First-principles data

r2SCAN+rVV10 gives a surface Ga atom (bonded to H and 3 N; 0.1 Å below the adsorbate-free surface's top heavy atom) beside reacted B2H6 (rearranged) on bare GaN (10$\bar{1}$0) substrate (coverage 1.01 per nm²) (remark: other products may be lower) an internuclear distance of the gallium-hydrogen bond of 1.76 Å, a shortest Ga–N bond of 1.90 Å and a largest bond length d(Ga–N) of 1.91 Å.